At the r2SCAN, from the optical spectrum level, hexagonal PtPd<sub>2</sub>Li<sub>3</sub> in #187 (wavelength: 633, thickness: 10) shows a plasma frequency ω<sub>p</sub> of the free electrons of 6.49 eV.
According to r2SCAN, from the optical spectrum, tetragonal Sn<sub>3</sub>Li<sub>2</sub> in #123 has a plasma frequency ω<sub>p</sub> of the free electrons of 8.23 eV.
According to r2SCAN, from the optical spectrum, cubic Sn<sub>3</sub>YTe<sub>4</sub> in #221 has a plasma frequency ω<sub>p</sub> of the free electrons of 3.99 eV.
According to r2SCAN+rVV10, from the optical spectrum, HfZrIr in Fmmm has a plasma frequency ω<sub>p</sub> of the free electrons of 3.37 eV.